YBiO₂I₂ in P4mm was studied in DFT-LDA (remark: without LO-TO splitting), where its highest optical phonon frequency at Γ equals 483 1/cm.
Within PET-OMat-S (machine-learned potential), YScCSe in R3m (remark: without LO-TO splitting) is found to have a highest optical phonon frequency at Γ of 460 1/cm.
Mg₃Y₃AuCu₂ intermetallic in P-62m was studied in GGA-PBEsol (remark: without LO-TO splitting), where its highest optical phonon frequency at Γ equals 281 1/cm.
MgPtGa₃ intermetallic in I4mm was studied in GGA-PBEsol (remark: without LO-TO splitting), where its highest optical phonon frequency at Γ equals 242 1/cm.